Calculations on InAl2P2As (P3m1) with DFT-PBEsol yield a theoretical minimum direct band gap of 0.841 eV.

With DFT-PBEsol, we obtain for In₅GaAlN₇ (R3m) (-1.5% uniaxial strain along [0001]) a theoretical minimum direct band gap of 0.733 eV.